monoclinic PtP2O6 in No. 15 by DFT-r2SCAN → E_form -1.75 eV per atom
Ba3Pd2Te in Cmmm by r²SCAN+rVV10 → E_form -0.94 eV per atom
tetragonal WMo2C3 in No. 123 by DFT-r2SCAN → E_form 0.71 eV per atom
orthorhombic Cs2NiPt3Ge4 in No. 21 by DFT-r2SCAN → E_form -0.42 eV per atom
tetragonal Mg9Zn2As4Te5 in No. 119 by r²SCAN+rVV10 → E_form -0.76 eV per atom
rhombohedral Th3Sc3Zr4Pt7Au3Pb7Sn3 in No. 160 by r²SCAN+rVV10 → E_form -0.89 eV per atom
monoclinic Rb2BiInS4 in No. 13 by r²SCAN+rVV10 → E_form -1.02 eV per atom
orthorhombic Sc3ReC4 in No. 71 by DFT-r2SCAN → E_form -0.53 eV per atom